Computed values

Sc3Zn5MgAs6 [R3] by HISS (remark: doubtful: it includes the strain energy of another functional's geometry) → mixing enthalpy with respect to P-3m1 Mg2ScAs2 and P-3m1 Zn2ScAs2 0.222 meV per atom
Sc3ZnMg5As6 [R3] by r²SCAN (remark: doubtful: the cell and its end members may not have kept one structure) → mixing enthalpy with respect to P-3m1 Mg2ScAs2 and P-3m1 Zn2ScAs2 -1.179 meV per atom